Within r2SCAN with semicore states, an O atom (bonded to 1 In and 2 Ga at 1.82 to 2.27 Å) in low-density a-InGaZnO$_4$ model with ρ = 4.75 g·cm⁻³ (melt-quench model no. 5, without defects) (remark: such values missed their lab check; a learned potential made the glass) is found to have a ¹⁷O quadrupole coupling constant (C_Q) of 4.64 MHz.